{"compound": "Cd1 S2 Te1 Zn2", "space_group": "P3m1, no. 156", "method": "PBEsol", "remark": "doubtful: the gap is so narrow that the bands may be inverted", "directionally averaged hole effective mass (harmonic mean) [mₑ]": 0.186}
{"compound": "Co1 H6 K2 Mg1", "space_group": "P-3m1, no. 164", "system": "(11-20) surface, 5.7 Å film", "method": "LDA", "density of states within about 0.2 eV of the Fermi energy [states/eV per atom]": 0.451}
{"compound": "Al1 B1 Ga2 P4", "space_group": "P3m1, no. 156", "method": "r2SCAN+rVV10", "computed largest spacing between adjacent energy levels near the Fermi level [eV]": 0.936, "computed energy gap between occupied and unoccupied states [eV]": 0.936}
{"compound": "HgGe2S2", "space_group": "R-3m", "system": "(11-20) surface, 3.6 Å film", "method": "PBEsol", "surface formation energy [J m⁻²]": 0.4}
{"compound": "Al1 As2 In3 Sb2", "space_group": "Amm2, no. 38", "system": "neutral Sb_Al center, 32-atom cell", "method": "r2SCAN", "average nearest-neighbor outward relaxation at the defect site [Å]": 0.229, "displacement d_max of the most displaced host atom [Å]": 0.400}
{"compound": "Ag3CuAl2", "system": "(110) film, about 9 Å thick (on the ordered crystal's own axes), with Au for the outermost Ag", "method": "vdW-DF2", "remark": "doubtful", "density of states within about 0.2 eV of the Fermi energy [states/eV per atom]": 0.304}
{"compound": "MgHfZrPd", "space_group": "P4mm", "system": "(110) surface, 6.9 Å film", "method": "PBEsol", "surface formation energy [J m⁻²]": 1.7}
{"compound": "ScCo4Al8", "space_group": "I4/mmm", "method": "r2SCAN+rVV10", "density of states within about 0.4 eV of the Fermi energy [states/eV per atom]": 0.643}